Q: What does DFT (r2SCAN) give for In2CsFrS4 [C2, monoclinic]?
A: The average distance between Cs and its 6 nearest neighbours is 3.755 angstrom.

Q: What does DFT (r2SCAN) give for ordered Cs0.5K0.5O [C2/c, monoclinic]?
A: The average distance between Cs and its 6 nearest neighbours is 2.940 angstrom.

Q: What does DFT (r2SCAN) give for KRbCs2H4 [Cmmm, orthorhombic]?
A: The average distance between Cs and its 6 nearest neighbours is 3.078 angstrom.

Q: What does DFT (r2SCAN) give for RbCs4F5 [C2/m]?
A: The average distance between Cs and its 6 nearest neighbours is 2.994 angstrom.

Q: What does hybrid DFT (HSE06) give for Au4Rb5CsI2 [C2, monoclinic]?
A: The average distance between Cs and its 6 nearest neighbours is 3.734 angstrom and the average distance between Rb and its 6 nearest neighbours is 3.643 angstrom.

Q: What does DFT (r2SCAN) give for Cs2TlInTe2 [Pm]?
A: The average distance between Cs and its 6 nearest neighbours is 3.846 angstrom.

Q: What does DFT (r2SCAN) give for CuCs3FrBr3 [Amm2, orthorhombic]?
A: The average distance between Cs and its 6 nearest neighbours is 3.674 angstrom.

Q: What does hybrid DFT (HSE06) give for RbCs5Cl2Br4 [C2/m, monoclinic]?
A: The average distance between Cs and its 6 nearest neighbours is 3.614 angstrom and the average distance between Rb and its 6 nearest neighbours is 3.522 angstrom.